First-principles data

DFT (PBEsol) predicts that Cr substituting for Ge in Y5Ge3 (space group P63/mcm) (1 in 12) has a substitution energy of 4.14 eV.
DFT (LDA) gives yttrium at the indium position (site 2 of 2) in cubic indium oxide (site fraction 1/16) (remark: doubtful: it includes the strain energy of another functional's geometry) a substitution energy of -4.73 eV.
hybrid DFT (HSE06) predicts that zinc at the gold position in Au2 Ba1 Sn1 (space group R-3m) (site fraction 1/16) has a substitution energy of 0.40 eV.
AM05 gives hafnium at the tin position in L12 Ni3Sn (site fraction 1/8) (remark: doubtful: it includes the strain energy of another functional's geometry) a substitution energy of -1.14 eV.
PET-OMat-S (machine-learned potential) gives boron at the carbon position (next to 3 Mn and 3 Ti) in As2 C2 Mn1 Ti3 (space group P3m1) (site fraction 1/8) a substitution energy of 0.03 eV.
DFT (PBEsol) predicts that manganese at the iron position in Co1 Fe2 Ni2 Pt3 (space group Pmmm) (site fraction 1/8) has a substitution energy of -0.19 eV.
DFT (r2SCAN) predicts that bromine at the selenium position (4-fold site) in Al1 Se8 W4 (space group F-43m) (site fraction 1/16) (remark: doubtful: the cell's symmetry or starting geometry may have kept it from a lower structure) has a substitution energy of 0.28 eV.
hybrid DFT (HSE06) predicts that lanthanum at the zirconium position (site 1 of 2) in ordered Ba0.25Sr0.75ZrO3 (space group Pm) (site fraction 1/8) has a substitution energy of 5.13 eV.
DFT (r2SCAN) predicts that bismuth at the antimony position in Au1 Sb1 (space group Pnma) (site fraction 1/16) (remark: doubtful: it includes the strain energy of another functional's geometry) has a substitution energy of 0.05 eV.
SOGGA gives I substituting for S (site 3 of 3) in Cu2ZnSnS4 (space group Pmn21) (1 in 16) (remark: doubtful: it includes the strain energy of another functional's geometry) a substitution energy of 1.07 eV.
PET-OMat-S (machine-learned potential) gives zirconium at the niobium position in Hf1 Mo3 Nb2 (space group P4/mmm) (site fraction 1/8) a substitution energy of 0.40 eV.
DFT (PBEsol) gives iron at the cobalt position in Co2 Ir1 Nb1 (space group P4/mmm) (site fraction 1/16) a substitution energy of 0.20 eV.
r2SCAN+SOC predicts that indium at the palladium position in B1 Ca1 Pd1 Pt3 (space group P6/mmm) (site fraction 1/6) (remark: doubtful) has a substitution energy of -1.17 eV.
r2SCAN+rVV10 gives Ag substituting for Ru in Ti3MoRu2 (space group P4/mmm) (1 in 8) a substitution energy of 1.96 eV.
rVV10 predicts that As substituting for S (site 1 of 6) in TaMoS3Te (space group Pm) (1 in 12) has a substitution energy of 1.81 eV.
rev-vdW-DF2 gives lithium at the niobium position in 2H-niobium disulfide (site fraction 1/8) a substitution energy of 3.13 eV.
r2SCAN-L predicts that calcium at the magnesium position in La1 Mg1 Y1 (space group I4mm) (site fraction 1/9) (remark: doubtful: it includes the strain energy of another functional's geometry) has a substitution energy of 0.54 eV.
r2SCAN+SOC gives aluminum at the gallium position (site 1 of 3) in Au3 Ga4 La2 Zn1 (space group P-4m2) (site fraction 1/16) (remark: doubtful: it includes the strain energy of another functional's geometry) a substitution energy of -0.27 eV.
PET-MAD-S 1.6 (machine-learned potential) gives iodine at the selenium position (site 2 of 4) in Nb1 Se8 W3 (space group Pmm2) (site fraction 1/16) (remark: doubtful: it includes the strain energy of another functional's geometry) a substitution energy of 1.52 eV.
r2SCAN+SOC gives Si substituting for As in Al2PAs (space group P-6m2) (1 in 9) (remark: doubtful: it includes the strain energy of another functional's geometry) a substitution energy of 1.65 eV.
r2SCAN-L gives bromine at the boron position in B27-titanium monoboride (site fraction 1/16) (remark: doubtful: it includes the strain energy of another functional's geometry) a substitution energy of 3.90 eV.
r2SCAN+D3(BJ)-ATM gives germanium at the aluminum position in Al4 Au8 Ca1 (space group C2/m) (site fraction 1/8) a substitution energy of 1.39 eV.
DFT (r2SCAN) predicts that titanium at the scandium position (site 3 of 3) in Ru6 Sc5 Zr1 (space group C2/m) (site fraction 1/10) has a substitution energy of -0.47 eV.
AM05 gives gallium at the boron position (next to 1 C) in B6 C1 (space group R-3m) (site fraction 1/48) (remark: doubtful: it includes the strain energy of another functional's geometry) a substitution energy of 3.37 eV.